DFT results

monoclinic Pt3PdGe4 (Pm, monoclinic) was studied in PET-OMAD-S (machine-learned potential), where its bulk modulus equals 152 GPa. trigonal In2AlAsSb2 (P3m1, trigonal) was studied in PET-OMat-S (machine-learned potential), where its energy of formation equals -0.13 eV/atom. monoclinic Tl6ClBr5 (C2/m, monoclinic) was studied in r2SCAN, where its computed band gap equals 2.32 eV. Within PBE0, trigonal CaCd2As2 (P-3m1, trigonal) ((0001) in-plane biaxial strain of -1.5%) is found to have a computed band gap of 1.50 eV. Within PBE, hexagonal Ba3C (P6_3/mcm, hexagonal) (under biaxial strain of +1% in the (0001) plane, other dimensions fixed) is found to have a mean distance to the nearest neighbour of 2.819 Å, a shortest distance from Ba to its first shell of neighbours of 2.819 Å and a longest distance from Ba to its first shell of neighbours of 2.819 Å. Within r2SCAN, monoclinic SrCr2Mn2O8 (C2/m, monoclinic) is found to have a net moment of 0.92 μB/atom. Within PBEsol, violarite (FeNi2S4) (Fd-3m, cubic) ((111) in-plane biaxial strain of -1.5%) is found to have a lattice constant a of 9.205 Å, a density of 5.138 g/cm³, a mean distance to the nearest neighbour of 2.126 Å, a shortest distance from Fe to its first shell of neighbours of 2.074 Å, a longest distance from Fe to its first shell of neighbours of 2.076 Å and a strain normal to the (111) plane of 1.698 %. When unstrained FeNi2S4 (violarite, Fd-3m) is measured, the density is 4.75 g/cm³ (calculated from X-ray cell). When unstrained FeNi2S4 (cubic, Fd-3m) is measured, a = 9.464 Å. tetragonal KLaRu2O6 (P4/mmm, tetragonal) ([001] axis strained uniaxially by -2.4%) was studied in PBE, where its density of states within about 0.2 eV of the Fermi level equals 0.595 states/eV per atom, its energy relative to the unstrained cell equals 4.380 meV/atom and its uniaxial stress, positive in tension equals -5.362 GPa.